r2SCAN with HSE06 band edges predicts that Li at the Sr position in N2 O6 Sr1 in Pa-3 (remark: further charges may be stable) has an acceptor ionization energy (0/-1) of 2.44 eV and a (0/-1) thermodynamic transition level below the conduction band edge of 3.44 eV. r2SCAN gives F6 Mg1 Ti1(11-20) surface in R-3 (a half-occupied layer of F termination above a half-occupied layer of F and F) an occupied surface-state level above the bulk VBM of 1.06 eV, an E_CBM − ESS (lowest unoccupied surface state) of 0.28 eV and a direction-averaged surface stress (tensile positive) of 0.2 N/m. HSE06 gives ordered MgTe0.2Se0.8(001) surface in I-4m2 (a half-occupied layer of Mg termination above Te, from the bulk band edges) an electron affinity (EA) of 2.61 eV. r2SCAN gives Rh as a dilute alloying solute in awaruite (FeNi3) (remark: it replaces Ni) a heat of solution ΔH_sol at the solubility limit of 0.08 eV, a ΔV of 4.5 Å³ per solute atom and an impurity magnetic moment of 0.7 μ_B. r2SCAN gives Al1 Pb3 Zr5(0001) surface in P63/mcm (Zr2Al termination above Zr3Pb3) a vacuum work function of 3.34 eV. r2SCAN predicts that a neutral missing Mg atom in Ca1 Mg2 N2 in P-3m1 (Mg-rich growth conditions) has an unrelaxed E_form of 5.56 eV and a change in total magnetization of 1.8 μ_B. r2SCAN+U gives the (100) surface of Li2Mn(SO4)2 in P21/c (ending in O (out of SO) over S (out of SO) and O) an on-site magnetic moment μ of the outermost Mn atoms of 4.14 μ_B. r2SCAN predicts that Cu4 Se3 Tl1(102) surface in P4/mmm (Cu termination above Cu and Se) has a direction-averaged surface stress (tensile positive) of 0.0 N/m. r2SCAN predicts that the (0001) surface of AgBiS2 in R-3m (ending in half a plane of Ag over S) has a specific surface energy of 0.46 J/m2. r2SCAN+rVV10 with HSE06 band edges predicts that Li at the Zn position in ordered Mg0.5Zn0.5Se in I-42d (at the chemical potential limit most favorable to the defect) (remark: further charges may be stable) has an E_form at the VBM (q = +1) of 1.42 eV, an E_form at the VBM (q = 0) of 1.03 eV and an E_form at the VBM (q = -1) of 1.64 eV. r2SCAN gives Al4 Pd1 Y5(105) surface in P4/mmm (Al4 Pd1 Y5 termination above Al4 Pd1 Y5) a vacuum work function of 3.37 eV. r2SCAN with HSE06 band edges gives a Se-on-S antisite defect in ordered Al2CSe0.5S0.5 in I-4 (at the chemical potential limit most favorable to the defect) a defect formation energy at mid-gap of -0.05 eV.